crystal; symmetry; theory; result
NiCuGa4; I4/mcm, no. 140; r2SCAN; volume 15 A^3/atom
CuIn2Ga8; P4/mmm, no. 123; r2SCAN; "abs. cross section per particle volume (small sphere in water, 400–700 nm) 5.1 μm²/μm³; abs. cross section per particle volume (small sphere in water, 700–1350 nm) 1.1 μm²/μm³"
BaIr2F12; P-1, no. 2; r2SCAN+rVV10; "distance to the convex hull 0.0 meV per atom; cohesive energy per atom 4.11 eV atom⁻¹; ρ 6.11 g/cm³; formation energy per atom including spin-orbit coupling -2.258 eV atom⁻¹"
Ca3Ag4Al4; I-43m, no. 217; r2SCAN; incompressibility 61 GPa